DFT results

monoclinic HfO2 (P21/c), Ni on Hf's site, net spin 2 μB at charge +2 and 1 μB at charge +1 by HISS (remark: the same atoms are lower as another defect; such values missed their lab check) → relaxation energy (charge +2, from the geometry of charge +1) 1.26 eV, Huang Rhys factor (charge +2, from the geometry of charge +1) 39, effective phonon energy (charge +2, along the +2/+1 configuration coordinate) 28 meV, relaxation energy (charge +1, from the geometry of charge +2) 1.36 eV, Huang Rhys factor (charge +1, from the geometry of charge +2) 39, effective phonon energy (charge +1, along the +2/+1 configuration coordinate) 30 meV
β-Si₃N₄, gold at the silicon position (Au_Si), net spin moment: 1 μB for charge -2, 0 μB for charge -3 by DD-r²SCAN (remark: such values missed their lab check) → relaxation energy (charge -2, from the geometry of charge -3) 1.03 eV, Huang Rhys factor (charge -2, from the geometry of charge -3) 60, effective phonon energy (charge -2, along the -2/-3 configuration coordinate) 14 meV, relaxation energy (charge -3, from the geometry of charge -2) 0.89 eV, Huang Rhys factor (charge -3, from the geometry of charge -2) 52, effective phonon energy (charge -3, along the -2/-3 configuration coordinate) 14 meV
α-quartz SiO₂ (No. 154), phosphorus at the silicon position (P_Si), net spin moment: 0 μB for charge +1, 1 μB for charge 0 by DFT-HSE06 (remark: one charge is never the lowest (negative U); from an extrapolated curve; such values missed their lab check) → relaxation energy (charge 0, from the geometry of charge +1) 4.15 eV, Huang Rhys factor (charge 0, from the geometry of charge +1) 92
4H-SiC (P63mc), F on C's site, on the quasi-cubic site of C, net spin 0 μB at charge +1 and 1 μB at charge 0 by DFT-HSE06 (remark: from an extrapolated curve; such values missed their lab check) → relaxation energy (charge 0, from the geometry of charge +1) 0.42 eV, Huang Rhys factor (charge 0, from the geometry of charge +1) 10
c-Si, tin-vacancy complex (Sn_Si–Va_Si), net spin moment: 1 μB for charge -1, 0 μB for charge -2 by DFT-HSE06 (remark: it has rearranged away from the named sites; such values missed their lab check) → relaxation energy (charge -1, from the geometry of charge -2) 0.05 eV, Huang Rhys factor (charge -1, from the geometry of charge -2) 2.0, effective phonon energy (charge -1, along the -1/-2 configuration coordinate) 25 meV, relaxation energy (charge -2, from the geometry of charge -1) 0.05 eV, Huang Rhys factor (charge -2, from the geometry of charge -1) 2.0, effective phonon energy (charge -2, along the -1/-2 configuration coordinate) 26 meV
wurtzite GaN (P63mc), Pt on Ga's site, net spin 1 μB at charge +2 and 2 μB at charge +1 by DD-r²SCAN (remark: such values missed their lab check) → relaxation energy (charge +2, from the geometry of charge +1) 0.50 eV, Huang Rhys factor (charge +2, from the geometry of charge +1) 14, effective phonon energy (charge +2, along the +2/+1 configuration coordinate) 28 meV, relaxation energy (charge +1, from the geometry of charge +2) 0.56 eV, Huang Rhys factor (charge +1, from the geometry of charge +2) 16, effective phonon energy (charge +1, along the +2/+1 configuration coordinate) 30 meV